Computed values

Calculations on ordered NbTi₃Si₃.₅Ge₀.₅ (space group Pmmm) with PBEsol yield a volume of 14.7 Å³ per atom. Calculations on CoAl₂Ru (space group Fm3̄m) (at 15 GPa) with PBE yield a volume of 11.8 Å³ per atom. Calculations on SnC7 (space group P-43m) with GFN1-xTB (tight binding) yield a minimum optical phonon frequency ω_min at the Γ point (imaginary modes negative) of 294.3 cm-1. With HSEsol, we obtain for Ca₃Zn₆As₃BiP₂ (space group P31m) (+0.8% uniaxial strain along [11-20]) a computed min. direct gap of 0.976 eV.